Computed values

With r²SCAN, we obtain for a neutral N interstitial in Cu8In3Sn in Cm (36-atom cell) a largest shift of a host atom of 0.392 Å.
Calculations on a neutral In interstitial in Fr2NaInBr6 in Fm-3m (30-atom cell) with r²SCAN yield a largest shift of a host atom of 0.578 Å.